Simulation summary

Within DFT-PBEsol, the Al$_{4}$Co$_{5}$In (101) surface in P4/mmm (film thickness 5.6 Å) is found to have a net magnetic moment μ of 0.3 μ_B/atom. Hg$_{3}$SSe$_{3}$Te$_{2}$Zn$_{3}$ in Cm was studied in vdW-DF-C09 (remark: doubtful: it includes the strain energy of another functional's geometry), where its E$_{f}$ equals -0.3 eV per atom. Within hybrid DFT (HSE06), a neutral Mg interstitial in MgGeNb2O8 in Cm (36-atom cell) is found to have a maximum host-atom displacement of 0.569 angstrom. Hf$_{3}$O$_{12}$Y$_{4}$ in P$\bar{1}$ was studied in DFT-PBEsol, where its calculated VBM–CBM gap equals 4.6 eV.